First-principles data

* silicon-I, interstitial vanadium atom, charge 0, spin 5/2, about Td symmetry, nucleus: V with 10 Si at 2.49 to 2.73 Å, part of the defect and with the most spin: DD-PBE0 on HSE06 geometries (remark: transition-metal guests' couplings missed their lab check; the ground state is unsure; the orbital term is left out, and may be large) isotropic part of the ⁵¹V A tensor -40.2 MHz, ⁵¹V anisotropic hyperfine coupling constant b (A_∥ = A_iso + 2b) 0.00 MHz